LAK on r2SCAN geometries predicts that a metal with a share of the trapped electrons at an O vacancy holding one H (charge -1; with two electrons trapped on metals) in amorphous InGaO_x (In/Ga = 1/1) (remark: such values missed their lab check; a learned potential made the glass; some sites may ionize in a larger cell; some sites aren't minima in HSE06; some sites include a lasting rearrangement of the glass; most sites are probably less stable than at charge +1) has an average absolute value of e²qQ/h (C_Q) for ⁷¹Ga at 24 such sites occupied by gallium of 24.0 MHz, a ⁷¹Ga nuclear quadrupole coupling constant C_Q (smallest absolute value, 24 sites with Ga in that position) of 11.1 MHz, a largest absolute ⁷¹Ga NQCC (C_Q) across 24 sites where that atom is Ga of 54.0 MHz, a 1σ width of the distribution of ⁷¹Ga quadrupolar coupling magnitudes C_Q over 24 sites where that atom is gallium of 9.0 MHz, an average absolute ⁷¹Ga C_Q of the 15 Ga sites with 3 O bonds of 24.7 MHz and an average absolute ⁷¹Ga C_Q of the 6 Ga sites with 4 O bonds of 19.4 MHz.

HSE06 ΔSCF predicts that an O atom (bonded to 3 Ga at 1.83 to 1.93 Å; 5.0 Å from the defect's centre; 5.7 Å into the β-Ga2O3 from the interface) at an O vacancy with added 2 H (charge +2; 2.4 Å into the β-Ga2O3 from the interface) in a stack of a-Al2O3/β-Ga2O3(-201) (remark: atoms' shifts narrowly missed their lab check; one small model of the interface; the glass has partly ordered) has a total O 1s core-level shift referenced to the mean line of defect-free β-Ga2O3 of 0.74 eV.

HSE06 gives the V_C-F_C complex in 4H-SiC (on the quasi-cubic site of C and the quasi-cubic site of C, net spin 1 μB at charge +2 and 0 μB at charge +1, in a metastable form at charge +1) a (+/2+) CTL above the VBM of 1.34 eV and a (+/2+) CTL below the CBM of 1.80 eV.

rev-vdW-DF2 predicts that the surface reaction Al(CH3)3Cl_ads → Al(CH3)3_ads + Cl_ads on single-crystal Ni(111) (remark: this method missed its lab check; a bond is so stretched that an adsorbate may be little more than its pieces; further bonds break past the saddle) has an activation barrier relative to the adsorbed reactant of 0.15 eV.

RPBE gives diffusion of the pair of substitutional Cl and a vacancy on Ni sites along the Σ9 (221)[1-10] symmetric tilt grain boundary in CsCl-type NiAl (remark: not checked against measurements; the defect's lowest form includes an antisite, and might come apart; a path might leave an antisite behind; a lower path may exist) a migration barrier along [1-10] of 2.20 eV, a migration barrier along [11-4] of 2.51 eV, a lowest-direction migration energy relative to bulk of -0.39 eV and a migration barrier in the easiest direction minus the bulk's, plus the segregation energy of -1.74 eV.

r2SCAN predicts that a Ga atom (bonded to 4 O; 3.60 Å from the defect) at interstitial H (charge -1; as H on metal; nearest metals Ga at 1.6 Å, Ga at 2.5 Å, Ga at 3.0 Å, Ga at 3.2 Å and Ga at 3.3 Å) in am-Ga2O3 (remark: such values missed their lab check; a learned potential made the glass; usually not the lowest form at this charge; includes a lasting rearrangement of the glass) has a ⁷¹Ga quadrupole coupling C_Q (eQV_zz/h) of 9.1 MHz and an electric-field-gradient (EFG) asymmetry η of 0.37.

HSE06 predicts that the Sb_Si-Pt_Si complex in diamond cubic Si (space group Fd-3m, #227) (charge 0, spin 1/2, about Cs symmetry, nucleus: Sb with 3 Si at 2.52 to 2.53 Å and 1 Pt at 2.55 Å, part of the defect, 2.55 Å from the atom with the most spin) (remark: the isotropic part lacks core polarization) has an A(¹²¹Sb) principal value (smallest in magnitude) of -82.0 MHz, an intermediate-magnitude principal value of the ¹²¹Sb hyperfine tensor of -85.9 MHz and a largest-magnitude principal value of the ¹²¹Sb hyperfine tensor of -90.6 MHz.

HSE06 gives a Zr atom (bonded to 6 O at 2.02 to 2.32 Å; 2.2 Å from the defect's centre; 6.3 Å into the orthorhombic Hf0.5Zr0.5O2 from the interface) at an O vacancy (charge 0; 4.5 Å into the orthorhombic Hf0.5Zr0.5O2 from the interface) in a stack of o-phase Hf0.5Zr0.5O2(100) on an amorphous SiO2 layer (remark: one small model of the interface; the alloy is an ordered stand-in) a ground-state Zr partial charge from intrinsic atomic orbitals of 1.38 e.